First-principles data

rev-vdW-DF2 gives NH3 on CH2CHCH2-precovered Mo(321) (2.7 CH2CHCH2/nm²) (A = 1.11 nm²) a smallest bond length between N of the adsorbate and Mo of the surface of 2.31 angstrom and a longest N–H bond in the adsorbed species of 1.03 angstrom.